r2SCAN gives MgTcC₂ (space group P6₃/mmc) an atomic volume of 10 Å³/atom.
r2SCAN predicts that CuAu₃Ga₃AlTe₈ (space group P-4) has an atomic volume of 29 Å³/atom.
r2SCAN+rVV10 gives Nb4NiP (space group P4/mcc) an atomic volume of 15 Å³/atom.
r2SCAN+rVV10 gives TlTbSe₂ (space group R-3m) an atomic volume of 29 Å³/atom.
r2SCANh gives BaPbTi₂O₆ (space group I4mm) an atomic volume of 13 Å³/atom.
r2SCAN gives Mg4B2O3 (space group P-3m1) an atomic volume of 9 Å³/atom.
r2SCAN+rVV10 predicts that Re₂AgB₃ (space group P-3m1) (spin polarisation off) has an atomic volume of 11 Å³/atom.
r2SCAN gives LiBaAgSiTe₄ (space group I-4) an atomic volume of 32 Å³/atom.
r2SCAN gives SrCa₂Zn₄ON₄ (space group R3m) an atomic volume of 13 Å³/atom.
r2SCAN gives Li₂Ti₃Pd₂AuIn₂Al (space group I-4m2) an atomic volume of 17 Å³/atom.
r2SCAN+rVV10 predicts that MgInAlS₄ (space group Imma) has an atomic volume of 20 Å³/atom.
r2SCAN predicts that Ta₇Co₈AlGe₈ (space group F-43m) has an atomic volume of 15 Å³/atom.